Q: What does SCAN give for MoNbS3Se in P-6m2 (remark: doubtful: the average over energy may be far from the value at the Fermi level itself, and can even change the other way)?
A: The DOS near E_F (about ±0.4 eV) is 0.351 states/eV per atom.

Task: estimate the PBE result for CaGa2As2 in R-3m (+2% uniaxial strain along [11-20]).
Answer: cell parameter a 4.045 angstrom, lattice parameter c 25.09 angstrom, ρ 4.560 g/cm³, ⟨d_NN⟩ 2.611 angstrom, shortest As–X distance (X in the first shell) 2.547 angstrom and largest As–ligand distance in the first coordination shell 2.574 angstrom
Measurements on unstrained CaGa2As2 (trigonal) find a density of 4.793 g/cm³ (200 K, calculated from X-ray cell).

Task: estimate the PBE result for indium phosphide in R-3m, rhombohedral.
Answer: theoretical E_gap 0.44 eV
When InP (cubic (-43m), F-43m) is measured, the band gap is 1.35 eV.

Q: What does PBEsol give for MoN2Zr in P4/mmm, tetragonal?
A: The DOS near E_F (about ±0.2 eV) is 0.611 states/eV per atom and the average Fermi velocity is 5.076 10⁵ m/s.